Calculated properties

When Ni4Pt [I4/m, #87] is calculated with r2SCAN+SOC, the orbital magnetic moment of nickel with spins along c is 0.040 μ_B, the orbital magnetic moment of platinum with spins along c is 0.119 μ_B, the m_L(Ni) with spins along the a direction is 0.037 μ_B and the m_L(Pt) with spins along the a direction is 0.118 μ_B.